With PBEsol, we obtain for YScN₂ (space group I4₁/amd, No. 141) a c44 of 133.2 GPa, a Poisson's ratio (Voigt–Reuss–Hill average) of 0.206, an isotropic aggregate V_P of 8.394 km s⁻¹, a polycrystalline transverse sound velocity of 5.108 km s⁻¹ and a Debye temperature derived from elastic moduli of 718.7 K. With MACE-MPA-0 (machine-learned potential), we obtain for PbSi7C8 (space group P3m1) a c44 of 107.9 GPa.